Calculated properties

Al1 Ca4 Mn3 O10 in Pm, #6 was studied in r²SCAN+U, where its energy above the ground-state hull equals 68 meV/atom and its D_calc equals 3.93 g/cm^3.

P1 Se4 Y1 in P21/c, #14 was studied in r²SCAN+rVV10, where its energy above the ground-state hull equals 0.0 meV/atom, its cohesive energy per atom equals 4.11 eV per atom and its D_calc equals 4.45 g/cm^3.